Computed values

orthorhombic ScNb$_{2}$Al$_{3}$ (131) surface in Cmmm, #65; DFT-r2SCAN; surface energy 1.70 J/m2